First-principles data

a free-standing (001) film of 7 cation layers cut from tetragonal (P42/nmc) HfO2 (indexed on a 3.6 × 3.6 × 5.2 Å cell, bare) was studied in r2SCAN+rVV10 (remark: not checked against measurements), where its layer-averaged bond length for cation layer 1 (layer 1 outermost, both faces averaged) equals 2.041 angstrom, its layer-averaged bond length for cation layer 2 (layer 1 outermost, both faces averaged) equals 2.104 angstrom, its layer-averaged bond length for cation layer 3 (layer 1 outermost, both faces averaged) equals 2.127 angstrom and its layer-averaged bond length for cation layer 4 (layer 1 outermost, both faces averaged) equals 2.132 angstrom. Within r2SCAN+rVV10, a Pca2_1 ZrO2 (001) slab in vacuum (6 cation layers) (bulk polarization along c, both surfaces with 2 NH3 adsorbed apiece per 27 Å² cell, surface polarity assigned as cleaved) (remark: not checked against measurements; the film left that phase as it relaxed, and what it became depends on the search) is found to have an average bond length d_avg in cation layer 1 counted from the face on the positive side of the polarization of 2.149 angstrom, an average bond length d_avg in cation layer 2 counted from the face on the positive side of the polarization of 2.126 angstrom, an average bond length d_avg in cation layer 3 counted from the face on the positive side of the polarization of 2.129 angstrom, an average bond length d_avg in cation layer 4 counted from the face on the positive side of the polarization of 2.127 angstrom, an average bond length d_avg in cation layer 5 counted from the face on the positive side of the polarization of 2.128 angstrom and an average bond length d_avg in cation layer 6 counted from the face on the positive side of the polarization of 2.147 angstrom.